{"formula": "(0001) slab in vacuum with 7 cation layers cleaved from bulk wurtzite GaN (space group P6_3mc)", "case": "2×2 cell, 3 OH⁻ on the positive face and 3 H⁺ on the negative face, 1 Sc substituting Ga per 35 Å² cell, dopants in the outermost cation layer of the negative face", "xc": "r²SCAN+rVV10", "remark": "this method missed its lab check", "segregation energy from the film center, negative if favorable [eV per Sc]": 0.051}